With vdW-DF-cx, we obtain for Bi-site Sn (Sn_Bi) (next to 6 Te) in GeBi₄STe₆ (space group P-3m1, trigonal) (substituted fraction x = 1/12) (remark: doubtful: it includes the strain energy of another functional's geometry) a substitution energy of 0.09 eV. Calculations on a two-dimensional crystal of NbTe₃ with MS-B86bl yield a work function of 4.75 eV. With DFT-r2SCAN, we obtain for Ti substituting for Nb in A15 Nb3Sn (space group Pm-3n) (1 in 24) (remark: doubtful: the cells may differ in a second way, such as a distortion that only some of them made, so their differences needn't come from the stated change) a density of states within about 0.4 eV of the Fermi level of 1.103 states/eV per atom. Calculations on neutral antisite Nb on the Ta sublattice (Nb_Ta) in ordered Ta₀.₁₂₅Nb₀.₈₇₅ (space group I4/mmm, tetragonal) (in the tantalum-rich limit, using a cell of 32 atoms) with MS0 (remark: doubtful: it includes the strain energy of another functional's geometry) yield a formation energy of 0.00 eV. With DFT-PBEsol, we obtain for Al-site Zn (Zn_Al) (site 1 of 5) in Sr₂AuAl₇ (space group P4mm, tetragonal) (substituted fraction x = 1/28) a substitution energy of 0.02 eV. Calculations on a Ca₂CuFeO₃Se(100) slab (space group P4/nmm, tetragonal) (3.8-Å-thick slab) with DFT-HSE06 yield a density of states within about 0.2 eV of the Fermi level of 0.163 states/eV per atom, a spin polarisation near the Fermi level of -76.45 % and a largest spin moment on one atom of 3.818 μB. With PBEsol+DMFT, we obtain for Y₂TaNbSi₂ (space group P-4m2, tetragonal) a largest lasting moment of a d shell in the paramagnet of 0.118 μB and a largest instantaneous moment of a d shell of 1.712 μB. Calculations on Zn-site Cd (Cd_Zn) (site 2 of 3) in ScHf₂Zn₉ (space group C2/m, monoclinic) (substituted fraction x = 1/27) with HSEsol yield a density of states within about 0.4 eV of the Fermi level of 0.493 states/eV per atom. With DFT-HSE06, we obtain for Y₃Sc₅C₂N₂S₄ (space group Cm, monoclinic) a density of states within about 0.4 eV of the Fermi level of 0.214 states/eV per atom and an energy of mixing from Y4CNS2 and Sc4CNS2 in the P2/m structure of 36.27 meV/atom. Calculations on O-site F (F_O) in La₄Cu₂O (space group I4/mmm, tetragonal) (substituted fraction x = 1/5) with SOGGA11 yield a density of states within about 0.4 eV of the Fermi level of 0.814 states/eV per atom. Calculations on Pt₄ZnIn₂Ga (space group Fmm2, orthorhombic) with DFT-PBEsol yield a density of states within about 0.4 eV of the Fermi level of 0.391 states/eV per atom. With DFT-r2SCAN, we obtain for Ni substituting for Pd (site 4 of 4) in LaPd8In2 (space group P-1) (1 in 24) a substitution energy of 1.05 eV.